Computed values

1L WSe2 in contact with Ti(10-10) | r²SCAN+rVV10 (remark: the sheet didn't stay whole) | unrelaxed W_sep: 2.139 J/m² | height of the monolayer above the substrate surface: 2.093 Å | contact work function: 3.969 eV | VL shift on addition of the two-dimensional layer: 0.373 eV
ZrGa2 contact on α-Ga2O3(0001) | r²SCAN with HSE06 band edges (remark: this method failed its lab check) | φ_Bn: 0.25 eV | φ_Bp: 4.37 eV
Cmc21 Ag2GeS3(100) on a P61 In2Se3(10-10) substrate | r²SCAN+rVV10 with HSE06 band edges | valence band lineup (film measured from the substrate): -0.21 eV | conduction band lineup (film measured from the substrate): -0.45 eV
Cmcm ScGe2(010) deposited on Fm-3m SnTe(110) | r²SCAN+rVV10 | minimum interfacial distance: 2.84 Å | interface dipole potential step ΔV: -1.48 eV
P63/mmc Hf(0001) deposited on I4/mmm WSi2(101) | r²SCAN+rVV10 | interfacial work of separation: 4.27 J/m² | minimum interfacial distance: 2.59 Å | Φ(film) − Φ(substrate): -0.63 eV
a-Al0.9B0.1O0.6N0.6 on GaN | dielectric-dependent PBE0 (remark: a learned potential made the glass) | calculated insulator band gap: 4.980 eV
GaPSb (68.75% Sb)/AlPSb (62.5% Sb) heterostructure, pseudomorphic on InP(001) | HSE06 + spin-orbit coupling | valence band lineup (first layer measured from the second layer): 0.485 eV | calculated energy gap of the second layer: 1.383 eV
crystalline Be on amorphous ZrO2 | DFT-r2SCAN (remark: a learned potential made the glass; this method failed its lab check) | effective work function: 4.141 eV
F-43m CuBr(110) on I-42d CuInSe2(110) | r²SCAN+rVV10 with HSE06 band edges (remark: not checked against measurements) | valence band lineup (film measured from the substrate): -0.23 eV | conduction band lineup (film measured from the substrate): 1.22 eV
Ni(111) on BaSO4(100) (baryte structure) | r²SCAN+rVV10 (remark: this method failed a lab check: a work of adhesion's change between two substrates) | interfacial work of separation: 0.62 J/m² | metal–substrate work of adhesion W_a (not exceeding 2σ_metal): 0.62 J/m² | contact angle θ: 139 deg
R-3c IrF3(11-20) on a P42/mnm MgF2(101) substrate | r²SCAN+rVV10 with HSE06 band edges | valence band lineup (film measured from the substrate): 3.98 eV | conduction band lineup (film measured from the substrate): -2.42 eV
ZnSe/GaAs on GaAs(110) | HSE06 + spin-orbit coupling (remark: this method failed a lab check: barrier for electrons) | conduction band lineup (second layer measured from the first layer): -0.057 eV [lab value: the interface of ZnSe with GaAs: conduction band offset = 0.75 eV (in size, (001) face, ZnSe on GaAs(001), Se-rich interface, photoemission)]